First-principles data

[PBE0-D3(BJ)//ωB97X-D3(BJ)] Nb(CH₃O)₅ + HCl → Nb(CH₃O)₄Cl + CH₃OH (gas-phase protonolysis) (remark: the same calculation in ωB97M-V missed its lab check on activation energies): enthalpy of the singlet transition state relative to the separated reactants at 298 K = -33.4 kJ/mol
[PBE0-D3(BJ)//ωB97X-D3(BJ)] ScBr₂ + CH₃Br abstraction channel of the gas-phase ScBr₃ + CH₃ reaction (remark: the same calculation in ωB97M-V missed its lab check on activation energies; the saddle lies below the separated products): ΔH‡(298 K) relative to separated reactants on the doublet surface = 53.1 kJ/mol
[PW6B95-D3(BJ)//ωB97X-D3(BJ) (ωB97X-V for some structures)] gas-phase abstraction by OH from Ni(dmap)2, giving Ni(CH₃N(CH₂)CH₂CH(CH₃)O)(dmap) and H₂O, dmap: 1-dimethylamino-2-propoxide (remark: the same calculation in ωB97M-V missed its lab check on activation energies): ΔH‡(298 K) relative to separated reactants on the doublet surface = -58.1 kJ/mol
[CCSD(T)//ωB97X-D3(BJ)] exchange reaction TaHCl₄(g) + SiH₄(g) → TaH₂Cl₃(g) + SiH₃Cl(g) (remark: not checked against measurements; its basis overbinds saddles with such heavy atoms, so the barrier is probably too low): enthalpy of the singlet transition state relative to the separated reactants at 298 K = 86.4 kJ/mol
[ωB97M-V//ωB97X-D3(BJ)] RuF₅ + CH₃OH → Ru(CH₃O)F₄ + HF (gas-phase protonolysis) (remark: this method missed its lab check on activation energies; the saddle lies below the separated products): ΔH‡(298 K) from separated reactants on the quartet surface = -90.1 kJ/mol
[ωB97M-V//ωB97X-D3(BJ)] the gas-phase ligand exchange In(CH3)3 + Si(CH3)3(N(CH3)2) → In(N(CH3)2)(CH3)2 + Si(CH3)4 (remark: not checked against measurements): enthalpy of the singlet transition state relative to the separated reactants at 298 K = 114.4 kJ/mol
[PW6B95-D3(BJ)//ωB97X-D3(BJ)] WBr₅ + CH₃OH → W(CH₃O)Br₄ + HBr (gas-phase protonolysis) (remark: the same calculation in ωB97M-V missed its lab check on activation energies; strong spin-orbit coupling is left out): ΔH‡(298 K) relative to separated reactants on the doublet surface = -1.2 kJ/mol
[ωB97M-V//ωB97X-D3(BJ)] gas-phase abstraction Ni(EtCp)2 + CH3 → Ni(cyclo[C(CHCH3)CHCHCHCH])(EtCp) + CH4 (remark: this method missed its lab check on activation energies; spin-contaminated; part of the path wasn't followed, so the barrier may be higher): ΔH‡(298 K) relative to separated reactants on the doublet surface = 29.2 kJ/mol